r²SCAN+U shifted to the HSE06 gap gives Dy2Mo2O7 in #88 a refractive index perpendicular to the c axis at 589 nm of 2.29 and a c-axis refractive index at 589 nm of 2.32.

r²SCAN+rVV10 shifted to the HSE06 gap predicts that C2H5K2NO5S2 in #14 has a n (λ = 589 nm, E at 43° to c) of 1.63, an index of refraction at 37° to the a-axis for a wavelength of 589 nm of 1.65 and a nb(589 nm) of 1.75.